optB88-vdW//rev-vdW-DF2 run on decomposition of MoOBr* into MoO* and Br* over the Mo/Si-terminated (110) facet of MoSi2 in its tetragonal phase (remark: the same calculation in rev-vdW-DF2 missed its lab check) finished: activation barrier relative to the adsorbed reactant = 1.77 eV
HSE06 on r²SCAN geometries run on amorphous Ga-Zn-O with Ga:Zn = 1:1, O atom (bonded to 2 Ga and 2 Zn at 1.85 to 2.18 Å), melt-quench model no. 6, without defects (remark: such values missed their lab check; a learned potential made the glass) finished: ¹⁷O C_Q = 2.47 MHz
PBEsol ΔSCF on r²SCAN+rVV10 geometries run on bare Si0.5Ge0.5(100), with buckled dimers (p(2×2)), surface Si atom (bonded to 2 Si and Ge, and to N of the adsorbate; 0.7 Å below the adsorbate-free surface's top heavy atom) beside intact adsorbed NH3, coverage 0.82 per nm² (remark: one random arrangement of the alloy) finished: Si 2p3/2 binding energy (referenced to the vacuum level of the adsorbate-free surface, calibrated to one measured line) = 104.93 eV, Si 2p3/2 core-level shift with respect to the substrate line = 0.64 eV
r²SCAN+rVV10 run on one Ta atom on free-standing pristine monolayer h-BN, at 4% biaxial tension, at the transition state for passing through finished: deformation energy of the sheet = 11.45 eV
RPBE on r²SCAN geometries run on VN (space group P-6m2), tantalum interstitial defect (remark: not checked against measurements; it pushes an atom of V off its site) finished: E_sol(Ta) vs. bulk Ta = 9.15 eV
PBEsol ΔSCF on r²SCAN+rVV10 geometries run on clean NiSi(010) surface (indexed in Pnma with b as the shortest axis), surface Ni atom (bonded to 4 Si, and to I and Ti of the adsorbate; 0.2 Å above the adsorbate-free surface's top heavy atom) beside reacted TiI4 (split into I2Ti (on Ni and Si), I (on Si) and I (on Ni)), adsorbate coverage of 0.89 per nm² (remark: its lab check passed, but had no case like this; the thin slab distorts; the surface is metastable, as it has a lower form; its calibration, in a metal, may not carry over; other products may be lower) finished: Ni 2p3/2 core-level binding energy relative to E_F (calibrated against one experimental peak) = 852.97 eV
r²SCAN on r²SCAN+rVV10 geometries run on a-La2Hf2O7, reaction Hf-O + NH3 → Hf-NH2 + H-O of one molecule with one Hf-O bond, at one 1.99 Å bond picked for a low product, with the attacked Hf bonded to 5 O, and the leaving O to 2 Hf and 2 La at angles of 95°, 124° and 127° to the bond (remark: the same calculation in r2SCAN+rVV10 missed its lab check on reaction energies; a learned potential made the glass; other bonds change too; the search is unsure in glasses with a metal; the attacked bond doesn't fully break) finished: overall reaction energy from the free gas molecule and guest-free glass to the product (negative if downhill) = 0.31 eV
PBEsol ΔSCF on r²SCAN+rVV10 geometries run on clean m-ZrO2(-111), C atom (bonded to 3 H and N; C-N 1.46 Å) of intact adsorbed Zr(NMe2)4, adsorbate coverage of 0.75 per nm² (remark: not checked against measurements; at best metastable, as a reacted form is lower) finished: ΔE_B(C 1s) referenced to the mean of 8 C atoms bonded to 3 H and N in gas-phase TDMAZ = -0.25 eV
r²SCAN with half a core hole run on amorphous Ga-Zn-O with Ga:Zn = 2:1, random O atom, defectless (remark: such values missed their lab check; a learned potential made the glass) finished: mean O K-edge absorption onset over the 18 sites bonded to 3 Ga (cross-section threshold 0.25 Mb, 1 eV broadening, calibrated to the measured ZnO peak) = 533.11 eV, O K-edge absorption onset averaged over the 7 sites bonded to 1 Ga and 2 Zn (0.25 Mb threshold, 1 eV broadening, calibrated to the measured ZnO peak) = 532.02 eV, O K-edge absorption onset averaged over the 4 sites bonded to 1 Ga and 3 Zn (0.25 Mb threshold, 1 eV broadening, calibrated to the measured ZnO peak) = 532.60 eV, mean O K-edge centroid energy for 64 sites (528–548 eV window, 1 eV broadening, calibrated against the experimental ZnO peak) = 539.22 eV, O K-edge XANES centroid energy (min. of 64 sites, range 528–548 eV, broadening 1 eV, calibrated to the expt. ZnO peak) = 538.75 eV, max E_centroid across 64 sites for O K-edge XAS (528–548 eV, 1 eV broadening, calibrated on the measured ZnO peak) = 539.73 eV
LC-ωPBE-D3(BJ)/SMD//B3LYP-D4 run on breaking in water of the gallium–oxygen bond of Ga(OH)2(H2O)-OGa(OH)2(H2O), a cluster mimicking Ga2O3, by NH2OH binding through its own oxygen, 3 extra explicit H2O, [etchant] = 1 M, incoming ligand coordinates to the metal first (remark: this method missed its lab check; includes the metal's uptake of water; the metal may hold too few waters; forms with a further bridge, which can be much lower, were left out) finished: ΔG at 25 °C from the separated reactants to the first transition state (Ga–O bond formation with hydrogen transfer) = 11.6 kJ/mol, Gibbs free energy change from the separated reactants to the bond-intact intermediate bearing a new non-water ligand on the metal center at 25 °C = -14.0 kJ/mol, Gibbs energy at 25 °C of the second transition state, where the gallium–oxygen bond breaks, referenced to infinitely separated reactants = 15.3 kJ/mol
HSE06-D3(BJ)//r²SCAN+rVV10 with a ωB97M-V cluster correction run on (2×1)-reconstructed Si(100) surface with each dimer atom capped by a single H, etch step (*Si)2(*SiH)Si• + F2(g) → (*Si)2(*SiH)SiF + F(g) (the dangling bond taking F from F2), cell area 1.18 nm² (remark: r2SCAN+rVV10 missed its lab check on barriers; no saddle was found; other bonds change too; semilocal DFT tends to lower or remove radicals' barriers) finished: overall activation energy (maximum energy rise from any state to any later state, desorption included) = 3.94 eV
r²SCAN+rVV10 run on OH adsorbed on GaN(10-10), with one OH on each top Ga and one H on each top N, not dissociated, surface concentration 1.01E14 cm-2 (remark: at best metastable, as a reacted form is lower in r2SCAN+rVV10) finished: closest H···O hydrogen-bonding contact from adsorbate O-H to the acceptor O = 1.73 Å, maximum change in O–H bond length upon adsorption = 0.021 Å
DD-PBE0 on HSE06 geometries run on zinc-blende GaAs (space group F-43m), O on As's site next to Si on Ga's site, charge -1, spin 1/2, about Cs symmetry, nucleus: As with 4 Ga at 2.44 to 2.68 Å, 2.68 Å from the atom with the most spin, mean of 2 alike (remark: this charge is never the stable one; the isotropic part lacks core polarization) finished: ⁷⁵As isotropic hyperfine coupling constant a_iso = 272 MHz, b(⁷⁵As) (anisotropic hf term, A∥ = a + 2b) = 11.1 MHz
RPBE ΔSCF on r²SCAN+rVV10 geometries run on clean Ru(0001), F atom (bonded to Ta; F-Ta 1.88 Å) of intact adsorbed TaF5, adsorbate coverage of 0.99 per nm² (remark: not checked against measurements; a charge-transfer final state, so the main line may lie higher) finished: ΔE_B(F 1s) + Φ(adsorbate-free surface), relative to the average over 5 F bonded to Ta in gaseous TaF5 = -3.97 eV
r²SCAN+rVV10 run on free-standing (100) slab of polar orthorhombic (Pca21) ZrO2 with 6 cation layers, polar axis c, 1×2 cell, bare, 1 Nb for Zr and 1 N for O per 51 Å² cell, dopants in the outermost cation layer (remark: not checked against measurements) finished: mean change on doping in the bond vectors of cation layer 1, counted from the face near the dopants = 0.11 Å, mean change on doping in the bond vectors of cation layer 2, counted from the face near the dopants = 0.08 Å, mean change on doping in the bond vectors of cation layer 3, counted from the face near the dopants = 0.03 Å, mean change on doping in the bond vectors of cation layer 4, counted from the face near the dopants = 0.01 Å, mean change on doping in the bond vectors of cation layer 5, counted from the face near the dopants = 0.01 Å, mean change on doping in the bond vectors of cation layer 6, counted from the face near the dopants = 0.01 Å
DD-PBE0 on HSE06 geometries run on tetragonal SrTiO3 (space group I4/mcm), Tc on Ti's site, charge 0, spin 3/2, about C1 symmetry, nucleus: Tc with 6 O at 1.97 to 2.00 Å, part of the defect and with the most spin (remark: transition-metal guests' couplings missed their lab check; some of the distortion may be the host's own; the orbital term is left out, and may be large) finished: isotropic ⁹⁹Tc hyperfine coupling a = -314 MHz, technetium-99 anisotropic hyperfine coupling b (A∥ = a + 2b) = 0.31 MHz